Computed values

- Ca3As2O6 in P21/c, temperature: 300: PBEsol PBEsol phonon thermal conductivity in the c direction at room temperature from the Boltzmann transport equation 1.25 W m-1 K-1
- ScSbO4 in Cmmm, temperature: 300: PBEsol PBEsol phonon thermal conductivity in the c direction at room temperature from the Boltzmann transport equation 43.82 W m-1 K-1